Computed values

Q: What does transition-state theory on optB88-vdW//r2SCAN+rVV10 give for the reaction O-H* + Ru(EtCp)2 → O-Ru(EtCp)* + EtCpH (Ru(EtCp)2 = bis(ethylcyclopentadienyl)ruthenium) at a full inhibitor layer of aniline (bound by aniline + OH* → C6H6N* + H2O; 4.6 per nm²), less one molecule per cell, on m-HfO2(-111) with surface hydroxyls present as bridging OH (2.3 nm⁻²) and terminal OH (2.3 nm⁻²) (surface cell area 1.31 nm², p = 10 Pa) (remark: not checked against measurements; from a constrained structure, not a true saddle; with estimated vibrations)?
A: The Arrhenius activation energy referenced to the adsorbed state at 250 °C is 6.31 eV, the base-10 logarithm of the unimolecular rate constant from the adsorbed state in s⁻¹ at 250 °C is -47.7 and the lg of the reactive collision probability at the surface at 250 °C is -57.1.

Q: What does r2SCAN+rVV10 give for the reaction Ru(acac)3 → C15H20O6Ru* + H* (by C-H scission, on the surface's metal atoms; Ru(acac)3 = tris(acetylacetonato)ruthenium) on bare TaN(100), cubic phase, distorted (1.54 nm² periodic slab model) (remark: crowded by its periodic images; the ideal slab's distortion is peculiar to this cell)?
A: The transition-state Bader charge of the reacting C atom is -0.02 e and the transition-state Bader charge of the reacting H atom is -0.30 e.

Task: estimate the transition-state theory on ωB97M-V//r2SCAN+rVV10 result for bis(ethylcyclopentadienyl)ruthenium adsorbed on a full inhibitor layer of octylphosphonic acid (bound by OctPO3H2 + NH2* → PC8H18O3* + NH3; 4.3 per nm²) on amorphous Si3N4 with surface densities of 4.3 NH2 and 4.3 NH per nm² (1.16 nm² periodic slab model) (remark: not checked against measurements; one patch of a glass that a learned potential made; the slab has a lower form; with estimated vibrations).
Answer: log10 of the rate coefficient for molecular desorption in s⁻¹ at 150 °C 10.9 and log10 of the rate coefficient for molecular desorption in s⁻¹ at 250 °C 12.3

Task: estimate the rev-vdW-DF2//r2SCAN+rVV10 result for the reaction HfCl4 → HfCl4* (between the inhibitors) at a full inhibitor layer of butyltrihydroxysilane (bound by Si(nBu)(OH)3 → SiC4H11O3* + ½ H2; 5.1 per nm²), less one molecule per cell, on bare Ru(0001) surface (1.57 nm² periodic slab model) (remark: not checked against measurements; the reference layer relaxed to a lower form; the top may be a constrained point on the way into the layer).
Answer: energy of the transition state with respect to the separated reactants 0.59 eV and activation barrier from the adsorbed state 0.94 eV